Computed values

Q: What does rev-vdW-DF2//r2SCAN+rVV10 give for the etch step ClF(g) → Cl (on the site's own Si) + F (on the site's own Si), with the surface's Si-Si (the named bond) and Si-F parted (the first reaction of ClF near the Si-Si back bond of (*Si)3SiF) on Si(111), with one F on each top Si atom (1.15 nm² cell) (remark: not checked against measurements)?
A: The energy of adsorption before the reaction step (negative if bound) is -0.11 eV and the E(product) − E(separated reactants) is -3.62 eV.

Q: What does ωB97M-V//r2SCAN+rVV10 give for the reaction O-H* + SiMe3(NEt2) → O-SiMe3* + HNEt2 (first ligand exchange) on amorphous SiO₂ with a surface OH concentration of 4.1 per nm² (1.45 nm² surface cell) (remark: not checked against measurements; one patch of a glass that a learned potential made; the reference surface relaxed to a lower form)?
A: The energy of adsorption before reaction, with negative values for bound states is -1.02 eV, the reaction energy ΔE, separated reactants → separated products is -1.00 eV, the reaction energy from separated reactants to separated products, best site found is -1.06 eV, the energy of reaction from isolated reactants to adsorbed products, before any product desorbs is -1.62 eV and the energy needed to release the adsorbed product into the gas phase is 0.62 eV.